Calculated properties

formula & space group & system & functional & remark & result \\
\hline
NbSn2PtTe8 & P2/m, #10 & - & r²SCAN+D3(BJ) & - & unit-cell edge length a 6.040 Å; cell length b 8.103 Å; unit-cell edge length c 7.274 Å; density 7.212 g/cm^3; ⟨dNN⟩ 2.777 Å; cell angle beta (conventional cell) 90.21 ° \\
SrV2O6 (strontium metavanadate) & C2/m, #12 & (010) surface plane, 5.4 Å thick film & HISS+SOC & - & EA 3.79 eV \\
Ag2Cr2SiS6 & C2/m & (010) surface, 10.2 Å film & r²SCAN+rVV10 & not the ground state & IP 5.42 eV \\
RhAsTe & Pca21, #29 & (100) surface plane, 9.2 Å thick film & r2SCAN & - & EA 4.82 eV \\
BaSrRu2O6 & I-42m, #121 & Ru-site Nb (Nb_Ru), 1 out of 6 & r2SCAN & - & unit-cell edge length a 5.630 Å; unit-cell edge length c 8.010 Å; mean dopant–neighbour distance over the 6 closest atoms 1.980 Å; relative change in volume per atom 0.978 % \\
Ti2Mo2Rh & I4/mmm, #139 & (110) surface plane, 6.6 Å thick film & BEEF-vdW & doubtful: it includes the strain energy of another functional's geometry & E_surf 2.51 J m-2 \\
Ag2AsSe3 & Imm2, #44 & - & MS0 & - & calculated band gap Eg 0.00 eV \\
Ru2PtNiAl4 & P4/mmm & (110) surface, 10.6 Å film & vdW-DF3-opt1 & doubtful & density of states within about 0.2 eV of the Fermi energy 0.467 states/eV per atom \\